DFT results

gallium at the coincidence-lattice interface between the (111) face of Cu and the (0001) face of Ru, most stable site, solute coverage 1 per 0.72 nm², surface-cell ratio 13:12, rotation angle 16.1°, Ru strain -2.7% and -2.7%
functional: r2SCAN
remark: an idealized interface, with no sites tried inside the Ru
shortest Ga-Cu distance from the solute: 2.43 Å
shortest Ga-Ru distance from the solute: 2.54 Å
Bader charge of the Ga solute: 0.31 e
Voronoi volume of the Ga solute: 12.4 Å³